Computed values

At the DFT (r2SCAN) level, CaBi2O5 (space group C2/c) shows a formation energy of -1.59 eV atom⁻¹. According to DFT (r2SCAN), tetragonal Sr2Ni3IrAs4 (space group #115) has a formation energy of -0.68 eV atom⁻¹. At the DFT (r2SCAN) level, triclinic Cu3OF5 (space group #1) shows a formation energy of -1.54 eV atom⁻¹. According to DFT (r2SCAN), monoclinic AcRuO4Br (space group #12) has a formation energy of -1.89 eV atom⁻¹. At the DFT (r2SCAN) level, Sc4GeAsS2 (space group P2/m) shows a formation energy of -1.71 eV atom⁻¹. At the DFT (r2SCAN) level, tetragonal TiCu4ZnAl2 (space group #123) shows a formation energy of -0.23 eV atom⁻¹. According to r²SCAN+U, Cs2RbUF8 (space group I-4m2) has a formation energy of -3.45 eV atom⁻¹. At the DFT (r2SCAN) level, orthorhombic YZr3 (space group #63) shows a formation energy of 0.08 eV atom⁻¹. According to r²SCAN+rVV10, Cs2TlCl5 (space group Pnma) has a formation energy of -1.74 eV atom⁻¹. At the DFT (r2SCAN) level, monoclinic Y2RuGe2 (space group #12) shows a formation energy of -0.88 eV atom⁻¹. At the r²SCAN+rVV10 level, tetragonal CsRbTl2I8 (space group #82) shows a formation energy of -0.80 eV atom⁻¹. According to DFT (r2SCAN), cubic ScMgNiIr (space group #216) has a formation energy of -0.58 eV atom⁻¹.